* MgHg4Te5 (space group I-4m2, #119): HSE06 + SOC undoped Seebeck coefficient with scattering by density of states (300 K) -326 μV/K, undoped Seebeck coefficient with scattering by density of states (600 K) -152 μV/K, undoped Seebeck coefficient with scattering by density of states (900 K) -105 μV/K
* BaCaZnAs2 (space group Cmc2_1, #36): r2SCAN+rVV10 rms displacement along one axis at 298 K (Ba) 0.108 Å, rms displacement along one axis at 298 K (Ca) 0.097 Å, rms displacement along one axis at 298 K (Zn) 0.107 Å, rms displacement along one axis at 298 K (As) 0.092 Å
* Mo2SeS3 (space group P-6m2, #187), free holes: r2SCAN + SOC (remark: The undoped crystal's own electrons and holes change the coefficient by 10 μV/K or more up to 10¹⁹ per cm³ at 900 K, and the second set's often at heavier doping and lower temperature too. Those values hang on the gap, and on giving electrons and holes the same relaxation time. r2SCAN usually makes a gap too narrow) Seebeck coefficient at 900 K (doping 1e+18 per cm³) 118 μV/K, Seebeck coefficient at 900 K (doping 1e+19 per cm³) 440 μV/K, Seebeck coefficient at 900 K (doping 1e+20 per cm³) 271 μV/K, Seebeck coefficient at 900 K (doping 1e+21 per cm³) 111 μV/K
* Ni2GaS3 (space group Cc): r2SCAN+U and PBEsol+U (remark: signs depend on the cell's orientation) piezoelectric strain coefficient (d31) 0.6 pC/N, piezoelectric strain coefficient (d32) -0.5 pC/N, piezoelectric strain coefficient (d33) 1.8 pC/N, piezoelectric strain coefficient (d35) -0.4 pC/N
* Sr2Cu(AsO4)2 (space group C2/m, #12): DFT-r2SCAN rms displacement at 298 K (As, a) 0.079 Å, rms displacement at 298 K (As, b) 0.087 Å, rms displacement at 298 K (As, c) 0.091 Å, rms displacement at 298 K (O, a) 0.101 Å, rms displacement at 298 K (O, b) 0.126 Å, rms displacement at 298 K (O, c) 0.125 Å
* Bi3TiSbO9 (space group P2_1, #4): DFT-r2SCAN nearest neighbours (Ti–O) 1.74 Å, nearest neighbours (Sb–O) 1.92 Å, nearest neighbours (Bi–O) 2.19 Å
* BaMg2Si2 (space group I4/mmm, #139): HSE06 + SOC undoped conductivity over relaxation time (300 K) 76 ×10¹⁸ per Ω m s, undoped conductivity over relaxation time (600 K) 78 ×10¹⁸ per Ω m s, undoped conductivity over relaxation time (900 K) 84 ×10¹⁸ per Ω m s
* Sr2Ti3O8 (space group C2/m): DFT-r2SCAN hole Frohlich coupling 6.13, mean longitudinal polar phonon 67 meV